Computed values

According to r2SCAN, the (11-20) surface of HfMoN2 [No. 187] (d_slab = 8.9 Å) (remark: doubtful: it includes the strain energy of another functional's geometry) has a specific surface energy of 1.54 J m-2.

At the r2SCAN level, the (111) surface of ordered Mg0.75Cd0.25 [No. 221] (d_slab = 10.0 Å) (remark: doubtful: it includes the strain energy of another functional's geometry) shows a specific surface energy of 0.55 J m-2.